First-principles data

1. KPF6 (space group R-3), (11-20) surface, 3.7 Å film: vdW-DF-cx (remark: doubtful: it includes the strain energy of another functional's geometry) surface energy 0.3 J/m²